The exchange of a solute Ge atom with a neighboring Al vacancy in aluminum (#225) (2.83 Å hop along (0, 0.5, 0.5) in fractional coordinates) was studied in RPBE (remark: not checked against measurements), where its energy barrier equals 0.37 eV.

an adlayer of atomic P on Si-terminated hexagonal MoSi2(10-11) (1.07 nm² cell) was studied in RPBE//rev-vdW-DF2 (remark: not checked against measurements), where its mean formation energy per adsorbate (0.9 per nm², against PH3(g) and H2(g)) equals -0.94 eV, its mean formation energy per adsorbate (3.7 per nm², against PH3(g) and H2(g)) equals -0.76 eV and its mean formation energy per adsorbate (5.6 per nm², against PH3(g) and H2(g)) equals -0.61 eV.

Within r2SCAN+rVV10, N on Sb's site in free-standing monolayer antimonene (buckled honeycomb) (remark: depends on the cell's size; such values missed their lab check) is found to have a transition level above valence band (0/-1) of 1.57 eV, a transition level below conduction band (0/-1) of -0.06 eV and a transition level relative to the vacuum level (0/-1) of -3.50 eV.

Within DFT-r2SCAN, the 180° DW on (31$\bar{4}$0) in wurtzite-type SiC (IDB* with kinks 3.5 u.c. apart, migration step = shift of the existing kinks, -2% biaxial strain ⊥ c) (remark: not checked against measurements) is found to have a wall energy of 563.4 mJ/m², a barrier for the whole wall to move one step of 312.1 mJ/m² and a change in polarization across the wall of 399.5 μC/cm².

a lone Cr atom on free-standing graphene with a single C vacancy, strained by +2% biaxially was studied in RPBE on r2SCAN+rVV10 geometries (remark: the same calculation in r2SCAN+rVV10 missed its lab check), where its binding energy (at its deepest site, against the free atom, positive if bound) equals 6.18 eV and its energy relative to the free atom (at the transition state for passing through) equals -3.27 eV.

Within r2SCAN with HSE06 band edges, an As-on-O substitution in HZO (#2) (ordered alloy, host site 2i (neighbors: 1 × Hf, 2 × Zr, 1 × O, ⟨d⟩ = 2.20 Å), growth limit of lowest defect formation energy, μ − μ(element) = 0 eV for As and -4.18 eV for O) (remark: not checked against measurements) is found to have a formation energy with Fermi level at valence band top (charge +3) of -3.99 eV, a formation energy with Fermi level at valence band top (charge +2) of -1.22 eV, a formation energy with Fermi level at valence band top (charge +1) of 1.35 eV, a formation energy with Fermi level at valence band top (charge 0) of 4.84 eV, a formation energy with Fermi level at valence band top (charge -1) of 8.19 eV and a formation energy with Fermi level in mid gap of 4.04 eV.

Within a mean-field microkinetic model on optB88-vdW//rev-vdW-DF2 (worse than guessing on published processes), the AB-type thermal ALD process for Ir on Ir(111) (A = [Ir(chd)(EtCp)], B = N$_2$H$_4$) (doses: 10 Pa for 2 s then 100 Pa for 10 s, with 5 s purges, chd: 1,3-cyclohexadiene) (remark: this model missed its lab check; the model has no sink for the precursor's carbon, so any that stays limits growth; no growth of Ir, with solid C favoured; that may be false, as this functional puts deposition too far uphill) is found to have a net Ir growth per cycle (200 °C) of 0.00 atoms/nm².

gaseous Ir(MeCp)(C2H4)2 (name: bis(ethylene)(methylcyclopentadienyl)iridium) was studied in PBE0-D3(BJ)//ωB97X-D3(BJ) (remark: not checked against measurements; the ion is at best metastable), where its adiabatic electron affinity equals -0.58 eV and its anion vertical detachment energy equals 0.35 eV.

1T-titanium diselenide (geometry optimized at the r²SCAN level) was studied in PBEsol + Boltzmann transport with a constant mean free path (remark: not checked against measurements; without dispersion, so weakly bound layers or chains may lie too far apart; it has a gap, or nearly one, in some functional, so may be no metal; the lattice has imaginary phonons at 295 K in one or more functionals), where its transverse orbital magnetoresistance Δρ/ρ (averaged over three axes, with field times mean free path at 100 T nm) equals 1.3 %, its transverse orbital magnetoresistance Δρ/ρ (averaged over three axes, with field times mean free path at 1000 T nm) equals 63 %, its longitudinal orbital magnetoresistance Δρ/ρ (averaged over three axes, with field times mean free path at 100 T nm) equals 0.45 % and its longitudinal orbital magnetoresistance Δρ/ρ (averaged over three axes, with field times mean free path at 1000 T nm) equals 12 %.

The initial uptake of MoCl5 after the inhibitor acetylacetone (enol) (100 Pa; a layer with a one-molecule gap in each cell wherever it stays) on bare W(110) versus amorphous Si3N4 with 4.3 NH2 and 4.3 NH per nm² (precursor at 10 Pa) was studied in transition-state theory on rev-vdW-DF2//r2SCAN+rVV10 (no better than guessing on published processes) (remark: this method missed its lab check on sticking probabilities; first steps on ideal surfaces, not a film's selectivity; one patch of a glass that a learned potential made; the slab has a lower form; this approach missed its lab check on selectivity; uptake on Si3N4 may be too high; uptake on W(110) may be too high), where its log10 of the uptake rate on W(110) over that on Si3N4 (250 °C) equals 0.0 and its log10 of the uptake rate on W(110) over that on Si3N4 (400 °C) equals 0.5.

Interstitial Si in Ru$_2$Si (#62) was studied in PBEsol + transition-state theory with r2SCAN vibrations (remark: the same calculation in r2SCAN missed its lab check on diffusion in compounds; a lower path may exist), where its log10 of the defect's own diffusion coefficient in cm²/s at 300 °C (along c) equals -9.8.

The band of the bend of OH bonded to two Hf (the 4th highest in wavenumber of 5 such; 2 modes per cell) on amorphous HfO$_2$ with 6.7 OH/nm² (1.2 nm² supercell) was studied in r2SCAN+rVV10 (remark: not checked against measurements; one small patch, and a learned potential made the glass), where its infrared intensity (per cell, field normal to the surface) equals 45 km/mol.

Within RPBE, a pseudomorphic Ni film on Au(111) (remark: the same calculation in r2SCAN+rVV10 missed its lab check on wetting) is found to have an energy per atom to add monolayer 1 from the unstrained bulk metal (negative if it wets) of 1.00 eV, an energy per atom to add monolayer 2 from the unstrained bulk metal of 0.24 eV, an energy per atom to add monolayer 3 from the unstrained bulk metal of 0.47 eV, a change in surface energy from the first monolayer, against the bulk metal of 2.09 J/m², a binding energy per atom of the first monolayer against free atoms (positive if bound) of 3.14 eV and an energy per atom to bury the first monolayer under the substrate's top layer of -0.64 eV.

Within r2SCAN ΔSCF on r2SCAN+rVV10 geometries, a C atom (bonded to 3 H and C; C-C 1.51 Å) of intact adsorbed AlMe2(OiPr) on bare amorphous InGaZnO4 (coverage 0.86 per nm²) (remark: not checked against measurements; one small patch, and a learned potential made the glass) is found to have a core-level C 1s binding-energy shift (relative to C bonded to 3 H and C in gaseous AlMe2(OiPr)) of 0.16 eV, an initial-state part of the C 1s shift (relative to C bonded to 3 H and C in gaseous AlMe2(OiPr)) of 1.42 eV and a final-state (screening) part of the C 1s shift (relative to C bonded to 3 H and C in gaseous AlMe2(OiPr)) of -1.26 eV.

Within HSE06-D3(BJ)//r2SCAN+rVV10, MoO2Br2 adsorbed on a full inhibitor layer of bis(dimethylamino)dimethylsilane (bound by SiMe2(NMe2)2 + H* → SiC4H12N* + C2H7N; 1.8 per nm²) on amorphous Al2O3 with 7.2 OH per nm² (1.11 nm² cell) (remark: not checked against measurements; includes a rearrangement of the surface; one patch of a glass that a learned potential made; the slab has a lower form) is found to have a molecular adsorption energy (negative if bound) of -1.53 eV.

Within DFT-r2SCAN, Mo at the (20-21)[1-210] symmetric tilt grain boundary in hcp Ru (one solute atom per 0.72 nm²) (remark: only its sign was checked against measurements; the host has moments that may be an artifact) is found to have a Rice-Wang change in the work of separation per solute atom (negative if embrittling) (solute at its most stable site on either fracture surface) of -0.18 eV and a change in the work of separation per area (solute at its most stable site on either fracture surface) of -0.04 J/m².

Within DFT-r2SCAN, a free-standing 0.76 nm diameter [100] nanowire of W (Im-3m) (9 atoms per repeat) is found to have a share of the bulk's bonds lost in the ideal cut (bonds of up to 3.3 Å) of 35 % and a share of undercoordinated atoms in the ideal cut of 89 %.

Within BEEF-vdW on rescaled rev-vdW-DF2 geometries, C-doped stepped Mo(321) (one dopant atom on the Mo site 2.3 Å below the surface) (C displaced from the lattice site after relaxation) (remark: the same calculation in rev-vdW-DF2 missed its lab check on pure metals; a host atom moved far off its site) is found to have a substitution energy (C taken from gaseous CH4 minus 2 H2, Mo returned to solid Mo) of 2.30 eV and a segregation energy (from the like site 4.0 Å deep, negative if this site is favored) of -1.59 eV.

An O atom (bonded to 1 In, 1 Ga and 2 Zn; 3.98 Å from the defect) at interstitial H (charge +1; as a hydroxyl; nearest metals Zn at 2.4 Å, Zn at 2.6 Å, Zn at 2.9 Å, In at 2.9 Å and In at 3.4 Å) in amorphous indium gallium zinc oxide with an atomic ratio of In:Ga:Zn = 1:1:2 was studied in DFT-r2SCAN (remark: not checked against measurements; a learned potential made the glass; without the cell's charged background, about 0.2 eV higher per unit of positive charge; with the core hole its sign may differ), where its initial-state O 1s binding-energy shift (relative to its element's mean in the defect-free film) equals -0.01 eV and its initial-state O 1s binding-energy shift (relative to the same atom without the defect) equals 0.03 eV.

Within rev-vdW-DF2, subsurface interstitial H under the Al/Sc-terminated Al3Sc(111) surface (1.1 H atoms/nm², most stable site up to 2.15 Å deep) is found to have a height of H above the clean surface's top atoms of -1.28 Å, a distance from H to the nearest Al of 1.86 Å, a distance from H to the nearest Sc of 2.06 Å and a Bader charge of H of -0.93 e.

Within DFT (LDA), polar orthorhombic (Pca21) Hf0.75Zr0.25O2 with Sr on 6.25% of the cation sites and compensating vacancies on 3.12% of the O sites (stress-free, one quasi-random Hf23Zr7Sr2O62 cell, single domain, axis 1 the long one and 3 along the polarization as counted from fluorite) (remark: not checked against measurements) is found to have an elastic constant C44 of 88 GPa, an elastic constant C55 of 83 GPa and an elastic constant C66 of 112 GPa.

Within r2SCAN+rVV10, H$_2$O$_2$ on the clean Ti-terminated TiN(111) surface (coverage 1.08 per nm², reacted: split into 2 × OH (on Ti), 1 O-O bond opened) (remark: the slab's magnetism is unchecked; the slab's magnetism is probably much exaggerated) is found to have a nonlocal dispersion term of the adsorption energy of -0.23 eV.

Within ωB97M-V//r2SCAN+rVV10, H2O adsorbed on a full inhibitor layer of trimethoxy(propyl)silane (bound by Si(nPr)(OMe)3 + H* → SiC5H13O2* + CH4O; 2.8 per nm²) on amorphous SiO$_2$ with 4.1 OH/nm² (1.45 nm² surface unit cell) (remark: r2SCAN+rVV10 missed its lab check on layers' densities and losses; one patch of a glass that a learned potential made; the slab has a lower form) is found to have a molecular adsorption energy (negative if bound) of -0.42 eV.

Within scalar-relativistic PBE0, a free pair of neutral chromium and copper atoms (zero of energy at infinitely separated atoms, lowest electronic state obtained) (remark: not checked against measurements) is found to have an interaction energy (0.25 Å apart) of 7554.6 eV, an interaction energy (0.3 Å apart) of 4873.8 eV, an interaction energy (0.35 Å apart) of 3321.5 eV, an interaction energy (0.4 Å apart) of 2362.7 eV, an interaction energy (0.45 Å apart) of 1644.5 eV and an interaction energy (0.5 Å apart) of 1149.2 eV.